We ran vdW-DF-cx on a neutral sulfur-site vacancy (VS) (site 1 of 3) in SnPb3S4 [No. 31] (32-atom cell, μi = μi(pure element)) (remark: doubtful: it includes the strain energy of another functional's geometry) and found that its E_f is 2.48 eV.
We ran r²SCAN on Al substituting for Sn in TiRuIrSn [I-4m2] (1 in 8) and found that its electronic density of states near the Fermi level (within about 0.4 eV) is 0.342 states/eV per atom.
We ran GGA-PBEsol on a neutral vanadium-site vacancy (v_V) (next to 8 Pd and 4 V) in Pd5V3 [No. 65] (in the vanadium-rich limit, using a cell of 32 atoms) and found that its E_f is 2.02 eV.
When Sn substituting for Cd in Ba2Cd [I4/mmm] (1 in 9) is calculated with GGA-PBEsol, the electronic density of states near the Fermi level (within about 0.4 eV) is 0.989 states/eV per atom.